Simulation summary

LiBaP (P63/mmc), (10-10) surface
functional: RPBE
adsorption energy of C by RPBE: 3.66 eV

monoclinic Hf8ON2 (C2/m, no. 12)
functional: r²SCAN
elongation of the equilibrium shape: 1.01
flatness of the equilibrium shape: 1.096
share of the equilibrium shape on its main form of face: 17 %
mean surface energy of the equilibrium shape: 2.13 J/m²
formation energy of a 5 nm particle: -0.982 eV per atom
sphericity of the equilibrium shape: 0.96

LiMgVO4 (Cmcm)
functional: r²SCAN+rVV10
magnetic moment: 0.00 μB/atom

rhombohedral ScFeCo2 (R-3m, no. 166), (01-15) face
functional: r²SCAN
surface energy: 2.30 J/m2

Ni3CoO6 (R-3), (10-14) surface
functional: r²SCAN
surface energy: 1.27 J/m2

hexagonal Y2Ni12Ge7 (P-6, no. 174), non-spin-polarized
functional: r²SCAN+rVV10
formation energy: -0.49 eV/atom

CaF2-type NiSi2, (311) face, non-spin-polarized
functional: LDA
work function: 5.12 eV
lab value: NiSi2 (Fm-3m): work function 5.03 eV

triclinic Zr35N40S (P1, no. 1), non-spin-polarized
functional: r²SCAN
formation energy: -1.83 eV/atom

Zr3O3N2 (Cmcm), interstitial Li
functional: the study of a defect (r²SCAN, against HSE06's band edges)
defect's formation energy in mid-gap, under the growth that favours it: -0.07 eV
interstitial's formation energy in mid-gap, from its element: -1.51 eV

hexagonal GdScO3 (P6_3cm, no. 185), (10-10) face
functional: r²SCAN
surface energy: 1.25 J/m2

monoclinic Au4Ga (P2_1/m, no. 11)
functional: r²SCAN
magnetic moment: 0.00 μB/atom

mullite-type Bi2Ga4O9
functional: HSE06
complexity factor of the electrons in HSE06: 1.1
electron mass in HSE06, in the lightest direction: 0.52 mₑ
electron mass in HSE06, in the heaviest direction: 1.56 mₑ
least vertical distance from the electrons' band to the next, near its edge, in HSE06: 0.47 eV
assured complexity factor of the electrons in HSE06: 1.1
assured density-of-states mass of the electrons in HSE06: 0.78 mₑ

MgHg4In2Te8 (I-4m2)
functional: r²SCAN+rVV10
elongation of the equilibrium shape: 1
flatness of the equilibrium shape: 1.087
share of the equilibrium shape on its main form of face: 45 %
mean surface energy of the equilibrium shape: 0.33 J/m²
formation energy of a 5 nm particle: -0.283 eV per atom
sphericity of the equilibrium shape: 0.91

Lu3Pd4Si4 (Immm), no spin
functional: r²SCAN+rVV10
volume: 17.5 Å³/atom

tetragonal BaPr2PdO5 (P4/mbm, no. 127), (201) face
functional: r²SCAN
surface energy: 1.38 J/m2

SnSb4Se8 (F-43m)
functional: r²SCAN+rVV10
formation energy: -0.27 eV/atom

orthorhombic AgHgBr3 (Cmc2_1, no. 36), (021) face
functional: r²SCAN+D4
surface energy: 0.19 J/m2

monoclinic BaAg2PbS3 (P2_1/c, no. 14)
functional: r²SCAN+rVV10
density: 6.20 g/cm³
energy above competing phases: 66 meV/atom
cohesive energy: 3.87 eV/atom

Sr2Si5N8 (Cc)
functional: the study of doping limits (r²SCAN, against HSE06's band edges)
n-type doping limit below the conduction-band bottom: 0.44 eV
p-type doping limit above the valence-band top: 0.35 eV

zinc-blende GaAs, Pd_Ga
functional: the study of a defect (r²SCAN, against HSE06's band edges, with one trapped carrier's self-interaction removed)
defect's formation energy in mid-gap, under the growth that favours it: 1.70 eV

Nb5Si3B (P63/mcm), (10-10) surface
functional: GGA-PBEsol
surface energy: 2.48 J/m2

AgCdGaTe3 (C2221)
functional: the study of doping limits (r²SCAN, against HSE06's band edges)
p-type doping limit above the valence-band top: 0.15 eV
n-type doping limit below the conduction-band bottom: 0.27 eV

La7Ta8VO8N16 (P1), (010) surface
functional: r²SCAN
surface energy: 1.32 J/m2

rhombohedral MnSiF6 (R-3, no. 148)
functional: r²SCAN+U
remark: the magnetic order is undecided
magnetic moment: 0.00 μB/atom

rhombohedral Ba2BiSbO6
functional: r²SCAN
static dielectric constant: 30.7

InAlO3 (P63/mmc)
functional: r²SCAN
binding energy of a hydrogen-like donor: 51.3 meV
orbital radius of a hydrogen-like donor: 14.2 Å
static permittivity that screens a point charge: 9.8

tetragonal Ta2Mo3 (I4/mmm, no. 139), (110) face
functional: r²SCAN
remark: on (110), next to Mo and Ta
energy of H2O's fragments side by side in r2SCAN: -2.73 eV

CuPSe (Pnma), (011) surface
functional: r²SCAN
surface energy: 0.35 J/m2

hexagonal Zr4AlN2 (P6_3/mmc, no. 194)
functional: r²SCAN
remark: the magnetic order is undecided
magnetic moment: 0.09 μB/atom

rhombohedral MgSnF6 (R-3, no. 148)
functional: HSE06
computed band gap: 7.83 eV

LaCo2GeN (Cmcm)
functional: r²SCAN
volume: 14.8 Å³/atom

orthorhombic CaRhSn2 (Cmcm, no. 63), (010) face
functional: r²SCAN
surface energy: 0.71 J/m2